DFT results

β-gallium oxide, vanadium substituting for Ga, on the 4i site with 6 O neighbours at a mean 2.00 Å / DD-RSH-CAM (remark: a charge may not be stable; this method missed its lab check) / minimum stable charge state: -1 e
amorphous SiO2 surface with 4.1 OH groups per nm², band of the antisymmetric C-H stretch of CH3 bonded to O (4 modes per cell) at the reacting site after the step O-H* + SiPh(OMe)3 → O-SiPh(OMe)2* + MeOH, 1.5 nm² cell / GGA-PBEsol (remark: not checked against measurements; one small patch, and a learned potential made the glass; the product may have lower forms) / out-of-plane IR intensity per cell: 17 km/mol
hafnium nitride (Fm-3m), vacancy-assisted W migration, on Hf's site, paired with a vacancy of Hf / r²SCAN (remark: not checked against measurements; activation energies built on it missed their lab check) / E_m (3D): 4.24 eV / energy of the highest solute–vacancy exchange transition state above the lowest-energy solute–vacancy pair: 4.24 eV
Si(001)-(2×1)-H surface, one P atom located just below the surface reaction site, reaction PH3(g) + H* → PH2* + H2(g) (exchange with a surface group; the two bonds swap partners) at a surface Si atom, 2.36 nm² cell / r²SCAN+rVV10 (remark: not checked against measurements) / adsorption energy before reaction, E(adsorbed) − E(separated): -0.22 eV / reaction energy after desorption of the gaseous product, relative to the separated reactants: -0.29 eV / energy of the adsorbed products relative to the separated reactants, before desorption: -0.31 eV / E_des of the gaseous product: 0.02 eV
Si(001)/SiO2 system, Si dangling bond (backed by three Si, a model of the Pb1 centre) with added NH2 near the interface, 0.7 Å into the Si from interface 2 / HSE (remark: one site in one model; the site was built around H, so may be tight; a lower structure may be missing; not checked against measurements) / E_b (positive if bound) relative to an isolated NH2 radical at fixed charge 0: 3.69 eV / binding energy (positive if bound) relative to a free NH2 radical (Fermi level at the VBM of Si): 3.69 eV / binding energy (positive if bound) relative to a free NH2 radical (Fermi level at mid-gap of Si): 3.69 eV / binding energy (positive if bound) relative to a free NH2 radical (Fermi level at the CBM of Si): 3.51 eV
oxygen vacancy in amorphous indium–gallium–zinc oxide (In:Ga:Zn atomic ratio 1:1:2) / DD-PBE0 + transition-state theory with r²SCAN prefactors (remark: a learned potential made the glass; not checked against measurements) / standard deviation over samples of E_a for defect diffusion, charge state +2, T from 100 to 400 °C: 0.22 eV
amorphous indium gallium zinc oxide with an atomic ratio of In:Ga:Zn = 3:2:1, Ga atom (neighbours O at 1.84, 1.84 and 1.88 Å; H at 1.59 Å; nearest metal Ga at 3.00 Å; 1.59 Å from the defect) at an O vacancy holding two H (charge 0; as two H on metals; the missing O was bonded to 2 In, 1 Ga and 1 Zn; nearest metals Zn at 1.9 Å, Ga at 2.1 Å, In at 2.5 Å, In at 3.1 Å and In at 3.6 Å) / r²SCAN (remark: not checked against measurements; a learned potential made the glass; with the core hole its sign may differ) / Ga 1s XPS binding energy shift (initial-state approximation) referenced to the mean of all Ga sites in the defect-free film: 0.05 eV / defect-induced initial-state shift in the Ga 1s binding energy of the same atom: 0.13 eV
clean (010)-oriented NiSi surface (Pnma convention, b shorter than a and c), Cl atom (bonded to Si of the surface) of reacted SiMeCl3 (split into CH3Cl2Si (on Ni and Si) and Cl (on Si)), coverage 0.89 per nm² / PBEsol ΔSCF on r²SCAN+rVV10 geometries (remark: not checked against measurements; the thin slab distorts; the surface is metastable, as it has a lower form; other products may be lower) / core-level Cl 2p3/2 binding-energy shift (relative to Cl bonded to Si in gaseous SiMeCl3, after adding the adsorbate-free surface's work function): -2.78 eV